Simulation summary

1. Pb4At7I [Cm]: r²SCAN (remark: doubtful: it includes the strain energy of another functional's geometry) E_f -0.9 eV per atom
2. CuWTi2 [P4/mmm]: WC (remark: doubtful: it includes the strain energy of another functional's geometry) E_f -0.1 eV per atom